Task: estimate the ωB97M-V//ωB97X-D3(BJ) result for gas-phase abstraction from HfCl4 by CH3 to form HfCl3 and CH3Cl (remark: this method missed its lab check on activation energies; the saddle lies below the separated products; strong spin-orbit coupling is left out).
Answer: enthalpy barrier at 298 K with respect to the free reactants on the doublet potential energy surface 121.5 kJ mol⁻¹

Task: estimate the r2SCAN meta-GGA result for an O atom (bonded to 2 In and 1 Zn; 3.72 Å from the defect) at an O vacancy holding one H (charge +1; as H on metal; the missing O was bonded to 1 In, 1 Ga and 1 Zn; nearest metals Ga at 1.7 Å, Zn at 2.1 Å, In at 2.1 Å, In at 3.6 Å and In at 3.8 Å) in amorphous indium gallium zinc oxide with an atomic ratio of In:Ga:Zn = 2:1:1 (remark: such values missed their lab check; a learned potential made the glass).
Answer: nuclear quadrupole coupling constant C_Q of ¹⁷O 4.95 MHz and EFG asymmetry parameter η 0.31

Q: What does r²SCAN+rVV10 give for Hf0.5Zr0.5O2 (polar orthorhombic, No. 29) doped with Sc and P on 3.12% and 3.12% of the cation sites respectively (cell and ions relaxed to zero stress, single Hf15Zr15ScPO64 SQS cell) (remark: not checked against measurements)?
A: The calculated band gap Eg (counting any defect levels) is 4.36 eV.

Task: estimate the HSE06 + Boltzmann transport with a constant relaxation time result for the calcium rhodium boride Ca2Rh5B4 (Fmmm) (crystal structure from r²SCAN, cell edges a, b, c in order of increasing length) (remark: the same calculation in r2SCAN missed its lab check on Hall coefficients for a constant mean free path).
Answer: ordinary RH at 295 K (H ∥ a, low-field limit, negative if electron-like) 3.42 ×10⁻¹⁰ m³/C, ordinary low-field Hall coefficient RH for B ∥ b at 295 K (negative for electrons) 7.60 ×10⁻¹⁰ m³/C, weak-field ordinary Hall constant at 295 K for a c-axis field (positive if hole-like) 3.94 ×10⁻¹⁰ m³/C and direction-averaged ordinary low-field Hall coefficient RH at 295 K (negative for electrons) 4.99 ×10⁻¹⁰ m³/C

Task: estimate the HSE06 on r²SCAN+rVV10 geometries result for antipolar orthorhombic (Pbca) HfO2 with Sr on 9.38% of the cation sites and compensating vacancies on 4.69% of the O sites (stress-free, one quasi-random Hf29Sr3O61 cell) (remark: not checked against measurements; the polar phase is strongly distorted).
Answer: ΔE_HOMO relative to the polar Pca2_1 phase, aligned at the anions -0.30 eV and conduction-band-minimum shift from the polar Pca21 phase's value, anion-aligned -0.20 eV

Q: What does r²SCAN+rVV10 give for the reaction Hf(OtBu)4 → C16H35HfO4* + H* (by C-H scission; Hf(OtBu)4 = tetrakis(tert-butoxo)hafnium) at a full inhibitor layer of acetylacetone (enol) (bound by Hacac → C5H7O2* + ½ H2; 2.7 per nm²) on clean (110) facet of W (1.48 nm² supercell)?
A: The C–H distance of the forming or breaking bond in the activated complex is 1.80 Å, the H–W distance of the forming or breaking bond in the activated complex is 1.85 Å and the C–W distance of the forming or breaking bond in the activated complex is 2.67 Å.

Task: estimate the r²SCAN+rVV10 result for MeNH2 adsorbed on Si(100)-(2×1), with one H on each dimer atom (0.85 intact molecules per nm²) (remark: not checked against measurements).
Answer: adsorbate binding energy Eb (more negative = stronger binding) -0.29 eV

Q: What does HSE06 hybrid DFT give for polar orthorhombic (space group No. 29) HfO2 co-substituted with La (12.5% of cation sites) and Ti (6.25% of cation sites) plus compensating O-site vacancies (3.12% of O sites) (cell and ions relaxed to zero stress, single Hf26La4Ti2O62 SQS cell, single-domain state, 1 along the long axis, 3 along P measured from the fluorite phase) (remark: not checked against measurements; the polar phase is strongly distorted; uncertain, as one strain is very soft; functionals disagree widely)?
A: The piezoelectric strain constant d33 is -3.0 pm/V.

Q: What does scalar-relativistic r²SCAN give for a free pair of neutral vanadium and xenon atoms (lowest state found, V(r)/(Z_1Z_2e²/4πε_0r)) (remark: not checked against measurements)?
A: The φ(r = 0.7 Å) is 0.0254, the φ(r = 0.8 Å) is 0.0184 and the φ(r = 0.9 Å) is 0.0137.

Task: estimate the RPBE result for the Σ9 (111)/(-1-15)[1-10] asymmetric tilt grain boundary in rock-salt TaC (remark: not checked against measurements).
Answer: grain-boundary energy, γGB 1.834 J m⁻²

Q: What does scalar-relativistic Hartree-Fock give for a free pair of neutral cadmium and gold atoms (lowest-lying state found, measured from the free-atom dissociation limit) (remark: not checked against measurements)?
A: The potential energy of interaction with the atoms 1.5 Å apart is 39.26 eV, the potential energy of interaction with the atoms 1.6 Å apart is 25.53 eV, the potential energy of interaction with the atoms 1.8 Å apart is 10.44 eV, the potential energy of interaction with the atoms 2 Å apart is 3.893 eV, the potential energy of interaction with the atoms 2.2 Å apart is 1.131 eV and the potential energy of interaction with the atoms 2.4 Å apart is 0.050 eV.

Q: What does CCSD(T)//ωB97X-D3(BJ) give for dissociative electron attachment to gas-phase RuCl3Br yielding RuCl3⁻ + Br (remark: not checked against measurements; some of this molecule's thresholds have a large triples correction; a ground state's spin is unsure)?
A: The thermochemical threshold at 0 K is -1.88 eV.